At the EV93 level, Cu2ZnSnS4 (I-42m) (+3% uniaxial strain along [100], other dimensions held) shows a calculated E_gap of 0.3 eV. According to HSE06, Zn2Hg2MgTe5 (R3m) has a calculated E_gap of 1.1 eV. At the DSH+SOC level, AuAsO4 (C2/c) shows a calculated E_gap of 5.4 eV. At the r2SCAN+D3(BJ) level, VAl3O4Cl4 (Fmm2) (in the Sc3VO4Cl4 lattice) shows a calculated E_gap of 1.1 eV. At the LDA level, Al4N3P (P3m1) (9 GPa) shows a calculated E_gap of 0.0 eV. According to HSE06, Cd2MgSTe2 (P3m1) has a calculated E_gap of 1.3 eV. At the EV93 level, Sn3Pb5Se8 (R-3m) (in the Cd5Sn3Se8 lattice) shows a calculated E_gap of 0.0 eV. At the r2SCAN level, BaCO3 (R3m) shows a calculated E_gap of 5.2 eV. At the PBEsol level, cuprite Cu2O (under +4.5% shear between [110] and [001]) shows a calculated E_gap of 0.5 eV. When unstrained Cu2O (Pn-3m) is measured, the band gap is 2.2 eV (direct). At the HSE06 level, W2Se3Te (P3m1) (-1.5% biaxial strain in the (0001) plane) shows a calculated E_gap of 1.4 eV. At the HSE06 level, AuIn3P4 (I-42m) shows a calculated E_gap of 0.0 eV. According to evGW0@PBEsol, Al5AsSb4 (I-4) (1.5 GPa) has a calculated E_gap of 1.6 eV.